Calculated properties

Formula & System & Theory & Smallest-magnitude principal value of the ¹³C hyperfine tensor [MHz] & Middle principal component of the carbon-13 HFC tensor (ordered by magnitude) [MHz] & Largest-magnitude principal value of the ¹³C hyperfine tensor [MHz] & Core-polarization contribution to the ¹³C isotropic hyperfine coupling constant [MHz] \\
\hline
diamond (carbon) & Pd_C, charge +1, spin 1/2, about C3v symmetry, nucleus: C with 4 C at 1.52 to 1.55 Å, 5.44 Å from the atom with the most spin, mean of 3 alike & hybrid DFT (HSE06) & 6.05 & 6.18 & 9.11 & -0.82 \\
4H-carborundum & Ga_Si–Ga_Si center, 4H polytype, charge -1, spin 1/2, on the hexagonal site of Si and the hexagonal site of Si, about Cs symmetry, nucleus: C with 3 Si at 1.85 to 1.87 Å and 1 Ga at 2.03 Å, 3.14 Å from the atom with the most spin, mean of 2 alike & hybrid DFT (HSE06) & 6.88 & 7.01 & 45.7 & -14.8 \\